DFT results

r2SCAN run on BaBi2As [C2/m] finished: ΔEf = -0.6 eV per atom
r2SCAN+SOC run on ScHf2Zr3N6 [C2/m] (remark: doubtful: it includes the strain energy of another functional's geometry) finished: ΔEf = -2.0 eV per atom
r2SCAN run on Sc8CS4 [R-3m] finished: ΔEf = -1.5 eV per atom
r2SCAN run on Ti3Co4Ge4 [Immm] finished: ΔEf = -0.5 eV per atom
PET-OMat-S+D3(BJ) (machine-learned potential) run on Ba2Sr2ZnHgBi4 [Cm] finished: ΔEf = -0.7 eV per atom
LDA run on Cr2AgS4 [C2/m] (remark: doubtful: it includes the strain energy of another functional's geometry) finished: ΔEf = -0.6 eV per atom
LDA run on Pb5SSe4 [I4/m] (remark: doubtful: it includes the strain energy of another functional's geometry) finished: ΔEf = -0.5 eV per atom
rSCAN run on MgGe2I6 [C2/m] (remark: doubtful: it includes the strain energy of another functional's geometry) finished: ΔEf = -0.8 eV per atom
r2SCAN run on Au5Ga2Pb2 [C2/m] finished: ΔEf = -0.1 eV per atom
HSE06 run on ZnGeSbP [I2_12_12_1] finished: ΔEf = -0.1 eV per atom
LDA run on PbBi2TeSe3 [P2/m] (remark: doubtful: it includes the strain energy of another functional's geometry) finished: ΔEf = -0.4 eV per atom
PET-OMat-S (machine-learned potential) run on ZnGa2S2Te2 [P1] finished: ΔEf = -0.5 eV per atom
rVV10 run on Fe2Ga2S5 [P-3m1] (remark: not the ground state) finished: ΔEf = -0.5 eV per atom
PBEsol run on HfGeO4 (hafnium germanate) [Cmmm] finished: ΔEf = -2.6 eV per atom
HSE06 run on BaInAs [Pnma] (remark: doubtful: it includes the strain energy of another functional's geometry) finished: ΔEf = -0.9 eV per atom
OFR2 run on CaPt3P [I4mm] (remark: doubtful: it includes the strain energy of another functional's geometry) finished: ΔEf = -0.9 eV per atom
HSE06 run on ordered FeCoSi0.5Ge0.5 [Pmn2_1] finished: ΔEf = -0.2 eV per atom
r2SCAN+D3(BJ)-ATM run on InAlTe2S [Cm] finished: ΔEf = -0.6 eV per atom
PBEsol run on NbVW2O10 [C2] finished: ΔEf = -2.3 eV per atom
PBEsol run on Nb5Ru3 [P4/mmm] finished: ΔEf = -0.2 eV per atom
SOGGA run on Fe4Pt4Ni5 [I4/m] (remark: doubtful: it includes the strain energy of another functional's geometry) finished: ΔEf = -0.1 eV per atom
PBEsol run on La3SeO3 [R-3] finished: ΔEf = -3.0 eV per atom
PBEsol run on AgAuSnS2Te [Cc] finished: ΔEf = -0.1 eV per atom
WC run on Ag5Ga4 [I4/mmm] (remark: doubtful: it includes the strain energy of another functional's geometry) finished: ΔEf = 0.0 eV per atom
PET-MAD-S 1.6 (machine-learned potential) run on AgCu2Al4 [I4mm] finished: ΔEf = -0.1 eV per atom
PET-OMat-S (machine-learned potential) run on LaNiAs2 [P4/nmm] finished: ΔEf = -0.9 eV per atom
SevenNet-l3i5 (machine-learned potential) run on RbGa2F7 [Cmmm] finished: ΔEf = -2.6 eV per atom
PET-OMat-S (machine-learned potential) run on Ti3Se4STe [Cm] (remark: doubtful: it includes the strain energy of another functional's geometry) finished: ΔEf = -1.1 eV per atom
BEEF-vdW run on ordered In0.25Ga0.75As0.25Sb0.75 [Cm] (remark: doubtful: it includes the strain energy of another functional's geometry) finished: ΔEf = 0.1 eV per atom
r2SCAN run on WP4 [C2/c] finished: ΔEf = -0.3 eV per atom
r2SCAN+SOC run on Ca3Sc2HfAs6 [C2/m] (remark: doubtful: it includes the strain energy of another functional's geometry) finished: ΔEf = -1.4 eV per atom
r2SCAN+rVV10 run on beta-cobalt pyroarsenate [C2/m] finished: ΔEf = -1.3 eV per atom